{"compound": "Ru on W's site in free-standing monolayer 2H-WSe2", "method": "HSE", "remark": "a hybrid suits the metal reservoir poorly; not checked against measurements", "formation energy for charge state q = 0, with μ_Ru from hexagonal close-packed Ru and μ_W from body-centered cubic W [eV]": 1.83}
{"compound": "Rh(acac) + SiH4 → RhH(SiH3)(acac) (oxidative addition, gas phase)", "system": "acac: acetylacetonate", "method": "collision theory for hard spheres 5 Å across", "remark": "not checked against measurements; no saddle was found, and the real rate may be far lower; needs a change of spin, so may be far slower; may be far slower at low pressure", "upper limit on log10 of the high-pressure limiting rate coefficient in cm³ molecule⁻¹ s⁻¹ for the singlet channel at 100 °C": -9.4, "upper limit on log10 of the high-pressure limiting rate coefficient in cm³ molecule⁻¹ s⁻¹ for the singlet channel at 200 °C": -9.3, "upper limit on log10 of the high-pressure limiting rate coefficient in cm³ molecule⁻¹ s⁻¹ for the singlet channel at 300 °C": -9.3, "upper limit on log10 of the high-pressure limiting rate coefficient in cm³ molecule⁻¹ s⁻¹ for the singlet channel at 400 °C": -9.2}
{"compound": "amorphous Si3N4 with 4.3 NH2 and 4.3 NH per 100 Å² of surface", "system": "reaction Mo(PhEt)2 → Mo(PhEt)* + PhEt (Mo(PhEt)2 = bis(ethylbenzene)molybdenum) at a full inhibitor layer of acetic acid (bound by AcOH + NH2* → C2H3O2* + NH3; 4.3 per nm²), less one molecule per cell,, 1.16 nm² cell", "method": "rev-vdW-DF2//r²SCAN+rVV10", "remark": "not checked against measurements; its edge-sharing tetrahedra may be unusually reactive; one patch of a glass that a learned potential made; other bonds change too; the slab has a lower form", "energy of the separated products relative to the separated reactants [eV]": 0.71}
{"compound": "Al(CH3)2Br(ads) → Al(CH3)Br(ads) + CH3(ads) on Mo(111)", "method": "RPBE//rev-vdW-DF2", "remark": "this method puts whole depositions too far uphill", "reaction energy with each species adsorbed separately [eV]": 0.08}